4H-SiC, B(Si) center, 4H structure, h site of the Si sublattice, defect charge -1, 1 × 10^20 defects per cm³, scattering by free carriers omitted, mean over directions by r2SCAN + T-matrix and Boltzmann transport (remark: this method missed its lab check on dopants that give free carriers; the defect's scattering is probably a little low) -> lattice thermal conductivity at 200 K 737 W/(m K), lattice thermal conductivity at 400 K 237 W/(m K), lattice thermal conductivity at 600 K 142 W/(m K)
diamond (C), Cu(C) center, defect conc. 1E20/cm³, zero charge, 3 unpaired e⁻ by HSE06 (partly with r2SCAN force constants) + T-matrix and Boltzmann transport (remark: the same calculation in r2SCAN missed its lab check; leaves out scattering by the defect's spin or reorientation; from a small supercell, whose images affect the defect strongly) -> lattice thermal conductivity at 200 K 1030 W/(m K), lattice thermal conductivity at 400 K 560 W/(m K), lattice thermal conductivity at 600 K 481 W/(m K)